r²SCAN run on Y3Pd4Ge4 (Immm) finished: absorption of a small sphere in water (400 to 700 nm) = 13 μm²/μm³, absorption of a small sphere in water (700 to 1350 nm) = 5.9 μm²/μm³
r²SCAN run on GaLaSi2 (P-3m1) finished: nearest neighbours (Si–Si) = 2.42 Å, nearest neighbours (Ga–Si) = 2.48 Å, nearest neighbours (La–Si) = 3.16 Å